Calculated properties

HSE06 hybrid DFT predicts that tetragonal zinc gallium selenide (ZnGa2Se4) (P-42m, no. 111) has a formation energy of -0.77 eV/atom. r2SCAN meta-GGA predicts that Au3InSb2 (I4/mmm) has a formation energy of -0.11 eV/atom. r2SCAN meta-GGA gives hexagonal YSiGe (P6/mmm, no. 191) (1 + 1 superlattice) a formation energy of -0.53 eV/atom. r2SCAN meta-GGA gives monoclinic Sc2Fe2CoAl (C2/m, no. 12) (remark: doubtful: it includes the strain energy of another functional's geometry) a formation energy of -0.31 eV/atom. PET-OMat-S (machine-learned potential) gives Ag4SiGeS2Te4 (Cm) (1 + 1 superlattice) a formation energy of -0.13 eV/atom. DFT-LDA predicts that tetragonal ordered Cs0.5Na0.5ZnP (P4mm, no. 99) (remark: doubtful: it includes the strain energy of another functional's geometry) has a formation energy of -0.39 eV/atom. DFT-LDA gives Y6AsPTe4 (P2/m) (1 + 1 superlattice) (remark: doubtful: it includes the strain energy of another functional's geometry) a formation energy of -1.57 eV/atom. r2SCAN+D3(BJ) gives GeSeS (Pc) (1 + 1 superlattice) a formation energy of -0.37 eV/atom. DFT-LDA gives cubic aluminum monoselenide (AlSe) (Fm-3m, no. 225) a formation energy of -0.50 eV/atom. r2SCAN meta-GGA predicts that BaCuSb (P63/mmc) has a formation energy of -0.84 eV/atom. RPA@PBEsol gives cubic VMoMnGe (F-43m, no. 216) (remark: not the ground state; doubtful: it includes the strain energy of another functional's geometry) a formation energy of -0.11 eV/atom. r2SCAN meta-GGA gives trigonal CuAuNiSn2 (P3m1, no. 156) a formation energy of -0.05 eV/atom.